Calculated properties

the reaction Rh(EtCp)(cod)* → Rh(cyclo[C(CHCH3)CHCHCHCH])(cod)* + H* on Rh(111), cod: 1,5-cyclooctadiene | RPBE//rev-vdW-DF2 | TS energy vs. gas-phase reactant: 1.07 eV
dissociation of adsorbed CO₂ into adsorbed CO and O on O-precovered Mo(110) (6.2 O atoms per nm²), 1.12 nm² surface supercell | RPBE//rev-vdW-DF2 (remark: the layer rearranges into a higher form than its reference, and a lower one may exist; any barrier to entering the layer is left out) | TS energy vs. gas-phase reactant: 0.35 eV
elementary step N₂* → 2 N* on the Si termination of tetragonal MoSi₂(112) at a precoverage of 9.7 N nm⁻², 1.24 nm² surface supercell | optB88-vdW//rev-vdW-DF2 (remark: the same calculation in rev-vdW-DF2 missed its lab check on clean surfaces' barriers; the layer has a lower arrangement that the search missed; the surface itself rearranges; may include a further rebuilding of the surface) | TS energy vs. gas-phase reactant: 0.60 eV | transition-state destabilisation relative to the clean surface, both energies referenced to the gas (positive = less stable): -0.29 eV
dissociation of adsorbed CO₂ into adsorbed CO and O on O-precovered Ru(101̄5) (8.9 O atoms per nm²), 1.35 nm² surface supercell | RPBE//rev-vdW-DF2 (remark: the barrier may be too high, as the path starts above the reactants' lowest state; the layer rearranges into a higher form than its reference, and a lower one may exist; the search may have missed a lower arrangement of the layer) | TS energy vs. gas-phase reactant: 1.54 eV
elementary step SiH₃OC(CH₃)(CHC(CH₃)(O))* → SiH₂OC(CH₃)(CHC(CH₃)(O))* + H* over the Ir(211) slab | optB88-vdW//rev-vdW-DF2 (remark: the same calculation in rev-vdW-DF2 missed its lab check; it probably has a faster way to split; the saddle is mainly another motion than the bond's breaking) | TS energy vs. gas-phase reactant: -2.56 eV
reaction C6H6* → cyclo[CCHCHCHCHCH]* + H* on Si-terminated C54-TiSi2(111) precovered with 18.4 Si per nm², 1.36 nm² surface supercell | rev-vdW-DF2 (remark: this method missed its lab check on clean surfaces' barriers; the surface itself rearranges; the layer rearranges into a lower form than its reference; the layer is metastable; only an estimate, as no saddle converged) | TS energy vs. gas-phase reactant: -0.07 eV
elementary step cyclo[CH₂CH₂CH₂CH₂CH₂]* → cyclo[CH₂CH₂CH₂CH₂CH]* + H* on the Co/Si-terminated CoSi(100) surface | RPBE//rev-vdW-DF2 | TS energy vs. gas-phase reactant: 1.06 eV
the reaction Si2H6* → 2 SiH3* on Si-terminated CoSi2(111) | RPBE//rev-vdW-DF2 | TS energy vs. gas-phase reactant: 1.17 eV